Calculated properties

DFT-r2SCAN gives the (101) facet of Sc5Si2Te (I4/mcm, no. 140) (terminated by half a layer of Sc, with Sc and Si beneath) a Δz of surface Sc (positive away from the slab center) of -0.11 Å.

r2SCAN+rVV10 with HSE06 band edges predicts that interstitial H in NbSe2Cl2 (P-1) has a trap level E_t − E_v (+/0) of 0.23 eV, a trap depth E_c − E_t (+/0) of 1.65 eV, a trap level E_t − E_v (0/-) of 0.83 eV and a trap depth E_c − E_t (0/-) of 1.05 eV.

DFT-r2SCAN predicts that the (101) facet of LaMgSi2 (I41/amd, no. 141) (La-terminated, with Mg, La and Si beneath) has a surface formation energy of 1.25 J m⁻².

DFT-r2SCAN predicts that the (210) facet of Cs2RbYF6 (Fm-3m, no. 225) (F-terminated, with RbYF2 beneath and, on the other side, F-terminated, with 2 Cs beneath) has a filled surface-state position with respect to the VB maximum of 1.23 eV and a tensile surface stress averaged over both faces and all in-plane directions of 0.2 N/m.

DFT-r2SCAN gives a neutral Be vacancy in Be2PN3 (Cmc21) (Be-rich) a defect formation energy of 6.96 eV.

DFT-r2SCAN gives the (001) facet of Rh2CrSn (I4/mmm, no. 139) (terminated by half a layer of CrSn, with 2 Rh beneath) a direction-averaged surface stress (tensile positive) of 0.8 N/m.

Experiment gives Mg3Sb2 (P-3m1) an electron affinity of 3 eV. DFT-HSE06 gives the (0001) surface of Mg3Sb2 (P-3m1) (ending in half a plane of Mg over Sb, from the bulk band edges) an electron affinity of 3.17 eV.

DFT-r2SCAN gives the (111) facet of Heusler Pd2HfSn (Sn-terminated, with Pd beneath and, on the other side, Pd-terminated, with Hf beneath) a γ_avg of 1.47 J m⁻² and a tensile surface stress averaged over both faces and all in-plane directions of 1.6 N/m.

r2SCAN with HSE06 band edges gives a Cl substitutional on O (Cl(O)) in K6Si2O7 (P21/c, no. 14) (4e Wyckoff site, (x, y, z) = (0.43, 0.66, 0.63)) a trap level E_t − E_v (+/0) of 4.09 eV, a trap depth E_c − E_t (+/0) of 1.16 eV, a trap level E_t − E_v (0/-) of 4.38 eV and a trap depth E_c − E_t (0/-) of 0.87 eV.

DFT-r2SCAN predicts that the (100) facet of Mg2TiRh5B2 (P4/mbm, no. 127) (B-terminated, with Rh beneath) has a work function of 4.89 eV.

DFT-r2SCAN gives the (110) surface of LaMgNi4 (F-43m) (ending in half a plane of Ni over LaMgNi2) a surface formation energy of 1.45 J m⁻².

r2SCAN with HSE06 band edges predicts that a vacant Zn site (Vac(Zn)) in ZnGaAsS (R3m, no. 160) (remark: further charges may be stable) has a ZPL position for electron capture by a center of charge -1 of 1.24 eV, a lattice relaxation energy for electron capture by the -1 charge state of 0.61 eV, a ⟨ħω⟩ (e⁻ capture, initial q = -1) of 21 meV, a Huang–Rhys factor (lower bound) for electron capture in the -1 charge state of 28.8, a classical barrier for nonradiative electron capture in the -1 charge state of 0.16 eV and a free-to-bound emission peak (radiative electron capture, initial q = -1) of 0.63 eV.

DFT-HSE06 gives the (110) facet of AgGaTeSe (Cc, no. 9) (Ag-terminated, with Te beneath, from the bulk band edges) an electron affinity of 4.23 eV.

r2SCAN+rVV10 predicts that wurtzite-stannite Ag2HgSnSe4 has a minimum tin–selenium bond distance d_min of 2.54 Å, a minimum silver–selenium bond distance d_min of 2.60 Å and a minimum mercury–selenium bond distance d_min of 2.63 Å.

DFT-r2SCAN gives the (010) facet of BiMgVO5 (P21/c, no. 14) (O-terminated, with O beneath, from the bulk band edges) an E_vac − E_VBM of 8.17 eV.

r2SCAN with HSE06 band edges predicts that a Tb substitutional on Ga (Tb(Ga)) in ordered GaSb0.125As0.875 (F-43m, no. 216) (16e site, x = 0.62, y = 0.62, z = 0.62, in the growth limit that most favours the defect) has a formation energy at the VBM for charge state 0 of 2.07 eV.

DFT-r2SCAN predicts that the (001) facet of scheelite-type CaSeO4 (terminated by 2 O, with CaSe beneath, from the bulk band edges) has an electron affinity of 3.65 eV.

DFT-HSE06 gives the (010) facet of TaWO4 (Cmmm, no. 65) (O-terminated, with TaWO2 beneath, from the bulk band edges) an electron affinity of 3.86 eV.

r2SCAN+rVV10 predicts that a self-localized hole in Tl2GeSe3 (P-1, no. 2) (remark: no self-trapped carrier was found) has a self-trapping energy of 0.00 eV.

DFT-HSE06 predicts that the F interstitial complexed with a B substitutional on Si (F(i)–B(Si)) in α-quartz SiO2 (P3221, no. 154) (remark: B_Si–F_i(-2) is lower with its parts further apart; B_Si–F_i can rearrange into a lower defect; shallow levels aren't counted) has a lowest stable charge state q_min of -2 e.

DFT-r2SCAN gives the (100) surface of orthorhombic LaYO3 (Pnma) (ending in 2 O over LaO) a filled surface-state position with respect to the VB maximum of 0.38 eV, an unoccupied surface-state position below the conduction band edge of 1.00 eV and a direction-averaged surface stress (tensile positive) of 0.8 N/m.

DFT-r2SCAN gives the (010) facet of CaSn2O5 (P-1, no. 2) (O-terminated, with O and Ca beneath) a Δz of surface O (positive away from the slab center) of -0.15 Å.

r2SCAN with HSE06 band edges gives a Si substitutional on Sb (Si(Sb)) in LiSbF6 (R-3, no. 148) a ZPL position for electron capture by a center of charge 0 of 3.49 eV, a lattice relaxation energy for electron capture by the 0 charge state of 2.70 eV, a ⟨ħω⟩ (e⁻ capture, initial q = 0) of 64 meV, a Huang–Rhys factor (lower bound) for electron capture in the 0 charge state of 42.0 and a classical barrier for nonradiative electron capture in the 0 charge state of 0.06 eV.

DFT-r2SCAN gives the (111) surface of Cu2ZnGeSe2S2 (Fmm2) (ending in half a plane of Zn over S and, on the other side, ending in half a plane of Zn over Se) a γ_avg of 0.55 J m⁻² and a tensile surface stress averaged over both faces and all in-plane directions of -0.2 N/m.